Task: estimate the r²SCAN+rVV10 result for the reaction RuO2(OH)(μ-O)* + H2 → RuHO2(μ-O)* + H2O on methylated amorphous SiO2 (a model of SiOCH), with 2.8 Si-CH3 and 1.4 OH per nm², carrying the product of C-H* + RuO4 → C-(RuO4·H)* (supercell area of 1.45 nm²) (remark: one patch of a glass that a learned potential made; the slab may have a lower form).
Answer: Ru–H bond length of the newly formed bond in the product 1.58 Å

Q: What does HSE06 ΔSCF on r²SCAN+rVV10 geometries give for a surface Ga atom (bonded to 3 O, and to N of the adsorbate; 1.0 Å below the adsorbate-free surface's top heavy atom) beside reacted Ta(NMe2)5 (turned into C10H31N5Ta (with H from the slab, on Ga and O)) on InGaZnO4 (amorphous, 6.9 surface OH per nm²) (coverage 0.86 × 10¹⁴ cm⁻²) (remark: its lab check passed, but had no case like this; one small patch, and a learned potential made the glass; the surface is metastable, as it has a lower form; other products may be lower)?
A: The Ga 2p3/2 core-level shift with respect to the substrate line is 0.34 eV.